Simulation summary

Crystal; Symmetry; Case; Functional; Remark; Result
tetragonal MoPt3Cu2; P4/mmm, tetragonal; (001) plane strained biaxially by -1%; r²SCAN; -; volume 14.0 Å^3/atom
monoclinic TlH2N; P21/m, monoclinic; -; B1WC; -; theoretical bandgap energy 1.47 eV
Ti5C4N; Immm; +2.25% biaxial strain in the (010) plane; revTPSS; -; density of states within about 0.2 eV of the Fermi energy 0.207 states/eV per atom
tetragonal TaMnIrRh; I-4m2, tetragonal; -; r²SCAN; doubtful: it relaxed to a cell whose proportions differ from the given one's by over 8%; magnetization M 0.00 Bohr magnetons per atom
cubic CoRhAl; F-43m, cubic; -; PET-OMat-S (machine-learned potential); -; "isotropic shear modulus μ (Hill approximation) 19.40 GPa; aggregate Young's modulus Y (VRH) 55.52 GPa; elastic tensor component C11 154.6 GPa; elastic tensor component C12 123.6 GPa; elastic tensor component C44 22.51 GPa; polycrystalline Poisson's ratio ν (Hill average) 0.431"
monoclinic Ti6C5N; C2/m, monoclinic; -; r²SCAN; -; volume 10.0 Å^3/atom
monoclinic ZrTi3Co2Ni2Ge4; Pm, monoclinic; -; r²SCAN; -; "lattice constant a 6.322 Å; b lattice parameter 3.770 Å; lattice parameter c 7.102 Å; calculated density 7.461 g/cm^3; average nearest-neighbour interatomic distance 2.450 Å; angle between the a and c axes of the conventional cell 90.31 deg"
tetragonal Cr5Ir; P4/mmm, tetragonal; -; r²SCAN; doubtful; "density of states within about 0.2 eV of the Fermi energy 0.780 states/eV per atom; spin polarization near EF 89.09 %; largest local magnetic moment (spin contribution) 2.777 μ_B"